[r2SCAN] IrPdGe2 (space group Pmc21): electric field gradient V_zz at Ir = 11.1 ×10²¹ V/m², asymmetry parameter η of the Ir EFG tensor = 0.54, Ir quadrupolar coupling constant C_Q (absolute value) = 220 MHz, highest pure quadrupole resonance frequency of iridium = 115 MHz
[r2SCAN] Li4Hg (space group I4/m): Hg quadrupolar coupling constant C_Q (absolute value) = 46.8 MHz, highest pure quadrupole resonance frequency of mercury = 23.4 MHz